Ag₃Sn (Pmmn), D0a structure, axes b < c < a, in tension along [001], other stresses relaxed
functional: PBEsol
remark: the same calculation in r2SCAN missed its lab check; in r2SCAN an instability sets in before the peak
ideal tensile strength (first peak of the true stress): 5.64 GPa